Q: What does r²SCAN give for RuAsSe (P2_1) (remark: doubtful)?
A: The m_e* is 0.74 mₑ.

Q: What does HSE give for GaAl2PSb2 (Cm)?
A: The m_e* is 0.25 mₑ.